First-principles data

Ti5Mo3Al4N4 in P3m1, #156 by GGA-PBEsol => mean density of states in a window of roughly ±0.4 eV centred on EF 0.538 states/eV per atom
Co3NiAl3 in R3m, #160, ruthenium-on-cobalt substitution (Ru_Co) (site 1 of 3), 8.33% Ru substitution by PBEsol+DMFT => highest long-lived on-site d-electron moment in the paramagnetic (PM) phase 0.752 Bohr magnetons, maximum short-time (τ = 0) d-shell moment 1.564 Bohr magnetons